When Mg2ZnO3 in I4/mmm ((100)-plane biaxial strain: +0.5%) is calculated with LDA, the V/N is 9 Å³ per atom.
We ran GGA-PBEsol on Ga3Al3P4As2 in P3m1 and found that its total (electronic + ionic) dielectric constant is 12.